With r2SCAN, we obtain for an O atom (bonded to 3 In and 1 Ga; 2.97 Å from the defect) at an O vacancy holding one H (charge +1; as H on metal; the missing O was bonded to 3 In and 1 Zn; nearest metals Zn at 2.1 Å, In at 2.1 Å, In at 2.6 Å, In at 2.8 Å and Ga at 3.0 Å) in amorphous InGaZnO4 (remark: not checked against measurements; a learned potential made the glass; the structure isn't a minimum in HSE06; without the cell's charged background, about 0.2 eV higher per unit of positive charge; with the core hole its sign may differ) an O 1s BE shift (initial state only) vs. mean O BE of the defect-free film of 0.19 eV and a change in the atom's initial-state O 1s binding energy on introducing the defect of 0.08 eV.